tetragonal ordered In2SnTe0.5S0.5 (I-4, No. 82)
functional: PBEsol
formation enthalpy: -0.13 eV per atom

Fe7Ga (Fm-3m)
functional: PBEsol
remark: doubtful: the cell isn't fully relaxed
formation enthalpy: 0.03 eV per atom

HfZrPt4Ni2 (I4/mmm)
functional: PET-OMat-S (machine-learned potential)
formation enthalpy: -0.91 eV per atom

BeHgZn3S3Te2 (Cm)
functional: PBEsol
formation enthalpy: -0.51 eV per atom

TiRh7 (Fm-3m)
functional: optB88-vdW
formation enthalpy: -0.34 eV per atom

hexagonal SrNi2Ge (P6_3/mmc, No. 194)
functional: MACE-MPA-0 (machine-learned potential)
formation enthalpy: -0.42 eV per atom

orthorhombic Mo2RuAl (Immm, No. 71)
functional: MS2
formation enthalpy: -0.30 eV per atom

tetragonal Fr2K2OBr2 (I4/mmm, No. 139)
functional: rSCAN
formation enthalpy: -1.66 eV per atom

orthorhombic W3Ru (Immm, No. 71)
functional: optPBE-vdW
formation enthalpy: 0.15 eV per atom

orthorhombic Ga4Al2N3P3 (C222, No. 21)
functional: PBEsol
formation enthalpy: -0.42 eV per atom

LiCu2SbS4 (I-42m)
functional: PBEsol
formation enthalpy: -0.46 eV per atom

orthorhombic Pb3CdTe2S2 (Pmmm, No. 47)
functional: PBEsol
formation enthalpy: -0.32 eV per atom

rhombohedral ordered In0.8Ga0.2As0.6Sb0.4 (R3m, No. 160)
functional: r2SCAN
formation enthalpy: -0.27 eV per atom

tetragonal Ag2As (P4/nmm, No. 129)
functional: rev-vdW-DF2
remark: doubtful: it includes the strain energy of another functional's geometry
formation enthalpy: 0.14 eV per atom

cubic lead(II) titanate (Pm-3m, No. 221)
functional: RPA@r2SCAN
formation enthalpy: -2.47 eV per atom
experiment: PbTiO3 (macedonite, P4mm): formation enthalpy -1198.7 kJ/mol, or -2.4847 eV/atom (298.15 K)

Hf4InB2P (P-6m2)
functional: BEEF-vdW
formation enthalpy: -0.66 eV per atom

tetragonal IrPd3Al4 (P4/mmm, No. 123)
functional: r2SCAN
formation enthalpy: -0.93 eV per atom

CdHg3ZnSe5 (Imm2)
functional: rev-vdW-DF2
remark: doubtful: it includes the strain energy of another functional's geometry
formation enthalpy: -0.31 eV per atom

cubic LiRh2Al (Fm-3m, No. 225)
functional: HSE06
formation enthalpy: -0.84 eV per atom

tetragonal ordered Sc0.4In0.2Ga0.4N (I4mm, No. 107)
functional: MS1
formation enthalpy: -0.66 eV per atom

BaSr2Cu6Al3 (C2/m)
functional: MACE-MPA-0 (machine-learned potential)
formation enthalpy: -0.23 eV per atom

cubic TiOs2Sn (Fm-3m, No. 225)
functional: PBEsol
formation enthalpy: -0.25 eV per atom

monoclinic KBaGaO3 (C2/m, No. 12)
functional: PBEsol
formation enthalpy: -1.96 eV per atom

trigonal SrCu2Se2 (P-3m1, No. 164)
functional: PBEsol
formation enthalpy: -0.84 eV per atom

cubic KAgGeCl6 (F-43m, No. 216)
functional: PET-OMat-S (machine-learned potential)
formation enthalpy: -1.08 eV per atom

monoclinic W2Ta2C3 (C2/m, No. 12)
functional: optB86b-vdW
remark: doubtful: it includes the strain energy of another functional's geometry
formation enthalpy: -0.36 eV per atom

cubic Ca2Br3F (Pn-3m, No. 224)
functional: r2SCAN
formation enthalpy: -2.58 eV per atom

monoclinic AgBiO2 (P2_1/m, No. 11)
functional: SevenNet-l3i5 (machine-learned potential)
formation enthalpy: -0.80 eV per atom

trigonal W2Mo4C5Si (P3m1, No. 156)
functional: r2SCAN+SOC
formation enthalpy: -0.14 eV per atom

orthorhombic NaH2I (Pmmn, No. 59)
functional: r2SCAN
formation enthalpy: -0.77 eV per atom

trigonal ordered HgBeS0.5Se1.5 (P3m1, No. 156)
functional: TM
formation enthalpy: -0.37 eV per atom

tetragonal CsCd4As3 (P4/mmm, No. 123)
functional: LDA
remark: doubtful: it includes the strain energy of another functional's geometry
formation enthalpy: -0.21 eV per atom